{"compound": "Sb filling a single Rh vacancy 0.8 Å beneath the MnP-type RhSi(011) surface with Si termination", "system": "b < a < c setting, Sb relaxes off-site", "method": "rev-vdW-DF2", "remark": "this method missed its lab check on pure metals; reference state: a whole plane shifted sideways, so it may depend on the slab's size; reference state: metastable, as a structure with a displaced host atom lies lower", "energy change on moving the impurity to this site from an equivalent site 3.3 Å below the surface [eV]": -1.92}
{"compound": "AlRu", "space_group": "Pm-3m", "system": "substitutional Ti on the Ru sublattice at an anti-phase boundary on (110), 1/2[1-11] shift, after a sideways translation away from the ideal geometry", "method": "DFT-r2SCAN", "remark": "not checked against measurements", "E_seg at the site nearest the fault plane, negative for binding [eV]": 0.017, "segregation energy at the lowest-energy site near the fault (negative = bound) [eV]": -0.042}